Simulation summary

Task: estimate the r²SCAN+U result for Mn3Fe2VP6O24 (space group P1).
Answer: vanadium electric field gradient (Vzz) -10.2 ×10²¹ V/m², V-site field-gradient asymmetry parameter 0.40, magnitude of the V quadrupole coupling constant 12.9 MHz and highest NQR transition frequency for V 2.72 MHz

Task: estimate the DFT-r2SCAN result for InZn4Pt3La2 (space group P-4m2).
Answer: optical dielectric constant (real part, 633 nm) -7.2 and imaginary part of the dielectric function at 633 nm 14

Q: What does r²SCAN+rVV10 give for SrSn2S4 (space group Pnma)?
A: The bulk modulus K is 40 GPa.

Q: What does DFT-r2SCAN give for SnPt3Ba3 (space group Cmcm)?
A: The n(Ba 5p) per atom summed over filled states is 6.0, the barycentre of the filled part of the Ba 5p band referenced to the Fermi energy is -13.91 eV, the n(Pt 5d) per atom summed over filled states is 9.3, the barycentre of the filled part of the Pt 5d band referenced to the Fermi energy is -2.90 eV, the n(Sn 5s) per atom summed over filled states is 1.6 and the barycentre of the filled part of the Sn 5s band referenced to the Fermi energy is -7.37 eV.

Task: estimate the r²SCAN+rVV10 result for La6Ge2BiSe3 (space group C2/m).
Answer: average QTAIM atomic volume of La 24.0 Å^3, average QTAIM atomic volume of Ge 37.2 Å^3, average QTAIM atomic volume of Bi 42.8 Å^3 and average QTAIM atomic volume of Se 35.3 Å^3

Q: What does DFT-r2SCAN give for Sn2AgPtLa (space group P4/nmm)?
A: The imaginary dielectric function ε2 (interband only) at 0.5 eV is 35, the imaginary dielectric function ε2 (interband only) at 0.75 eV is 26, the imaginary dielectric function ε2 (interband only) at 1 eV is 17, the imaginary dielectric function ε2 (interband only) at 1.25 eV is 14, the imaginary dielectric function ε2 (interband only) at 1.5 eV is 17 and the imaginary dielectric function ε2 (interband only) at 2 eV is 16.

Q: What does r²SCAN+rVV10 give for CaCs2At2Cl2 (space group I4/mmm)?
A: The minimum calcium–chlorine bond distance d_min is 2.73 Å, the minimum calcium–astatine bond distance d_min is 3.21 Å and the minimum cesium–chlorine bond distance d_min is 3.67 Å.

Q: What does r²SCAN+rVV10 give for AuBa3P (space group P21/m)?
A: The n(Ba 5p) per atom summed over filled states is 6.0, the barycentre of the filled part of the Ba 5p band referenced to the Fermi energy is -14.20 eV, the n(Au 5d) per atom summed over filled states is 9.9, the barycentre of the filled part of the Au 5d band referenced to the Fermi energy is -4.81 eV, the n(P 3p) per atom summed over filled states is 5.0 and the barycentre of the filled part of the P 3p band referenced to the Fermi energy is -1.76 eV.

Task: estimate the r²SCAN+U+rVV10 result for VSn2I6 (space group C2/m).
Answer: magnetisation μ0M 0.10 T

Q: What does r²SCAN+rVV10 give for CrIn2GeSe6 (space group C2/c)?
A: The magnetic moment is 0.00 Bohr magnetons per atom.

Task: estimate the r²SCAN+U+rVV10 shifted to the HSE06 gap result for FeRe2O8 (space group C2/m).
Answer: computed optical absorption onset relative to Eg 0.47 eV, direct absorption onset at α = 10 μm⁻¹ 2.65 eV, linear absorption coefficient (direct transitions, 589 nm) 0.00 per μm and ideal solar cell efficiency η (thickness L = 0.5 μm, direct absorption) 10.1 %

Q: What does DFT-r2SCAN give for VMn3Rh4 (space group Pmmm)?
A: The reflectance at 450 nm is 56 %, the reflectance at 550 nm is 60 %, the reflectance at 633 nm is 61 % and the reflectance at 650 nm is 62 %.

Q: What does DFT-r2SCAN give for Al3Co2La5 (space group Cmcm)?
A: The volume is 25.5 A^3/atom.

Q: What does DFT-r2SCAN give for AuTa3 (space group P4/mmm)?
A: The ωp is 4.84 eV, the square root of the mean-square Fermi velocity is 4.38 ×10⁵ m/s, the ρ·λ is 9.66 ×10⁻¹⁶ Ω m², the minimum plasma frequency is 4.81 eV, the largest intraband plasma frequency is 4.91 eV and the ρ × λ (best axis) is 9.64 ×10⁻¹⁶ Ω m².

Q: What does DFT-r2SCAN give for MgNbPd2 (space group P4/mmm)?
A: The formation enthalpy is -0.49 eV per atom.

Q: What does DFT-r2SCAN give for CuBiSrS3 (space group Pnma)?
A: The n(Bi 6s) per atom summed over filled states is 1.9, the normalized first moment of the occupied Bi 6s projected density of states about the VBM is -10.69 eV, the n(Bi 6p) per atom summed over filled states is 2.1, the n(Cu 3d) per atom summed over filled states is 9.8, the normalized first moment of the occupied Cu 3d projected density of states about the VBM is -1.73 eV and the n(S 3p) per atom summed over filled states is 5.0.

Q: What does DFT-r2SCAN give for Al2Pd2Ca (space group I4/mmm)?
A: The ωp is 5.73 eV, the square root of the mean-square Fermi velocity is 7.10 ×10⁵ m/s, the ρ·λ is 11.2 ×10⁻¹⁶ Ω m², the minimum plasma frequency is 4.20 eV, the largest intraband plasma frequency is 6.35 eV and the ρ × λ (best axis) is 9.06 ×10⁻¹⁶ Ω m².

Q: What does DFT-r2SCAN give for AlCoGd3S7 (space group P63)?
A: The effective DOS Nv (T = 300 K) is 6.4e+19 cm^-3, the energy separation to the next valence band of the same spin is 0.01 eV and the energy spacing ΔE between the α- and β-spin valence-band tops is 0.26 eV.

Task: estimate the DFT-r2SCAN result for Sn3PtLa2 (space group Cm).
Answer: resistivity–mean free path product along the worst axis 61.2 ×10⁻¹⁶ Ω m²

Task: estimate the DFT-r2SCAN result for Ti6ZnSb2 (space group P-62m).
Answer: average QTAIM atomic volume of Ti 13.2 Å^3, average QTAIM atomic volume of Zn 22.0 Å^3 and average QTAIM atomic volume of Sb 30.1 Å^3

Task: estimate the r²SCAN+rVV10 result for NbMn2S6 (space group C2/m).
Answer: bulk modulus K 40 GPa

Task: estimate the r²SCAN+rVV10 result for UHICl (space group R3m).
Answer: energy separation to the next valence band of the same spin 0.00 eV

Q: What does r²SCAN+rVV10 give for C10H16Ag2Br4N4 (space group P21/c)?
A: The elastic shear modulus is 5.5 GPa, the modulus of elasticity in tension is 14.9 GPa, the ν is 0.35, the ρ_calc is 2.77 g/cm^3, the K is 15.9 GPa and the universal anisotropy index (5G_V/GR + KV/KR − 6) is 0.81.

Q: What does r²SCAN+rVV10 shifted to the HSE06 gap give for Ba6OSe3S2 (space group C2/m)?
A: The n(0) is 2.15, the high-frequency dielectric constant is 4.63, the refractive index n (λ = 589 nm) is 2.27, the double refraction at long wavelengths is 0.013, the Δn(589 nm) is 0.013 and the Abbe number (νd) is 12.